| compound | space group | system | method | remark | vertical emission energy for radiative electron capture at charge state -1 [eV] | E_opt (vertical), electron photoionization to the conduction band from charge -2 [eV] | vertical luminescence energy for valence-band hole capture, initial defect charge -2 [eV] | vertical absorption energy for exciting a valence band electron to the defect at charge -1 [eV] |
|---|---|---|---|---|---|---|---|---|
| 4H-SiC | P63mc | Co on Si's site, on the hexagonal site of Si, net spin 4 μB at charge -1 and 3 μB at charge -2 | HISS | the spin is unsure; such values missed their lab check | 1.43 | 2.03 | 1.66 | 2.25 |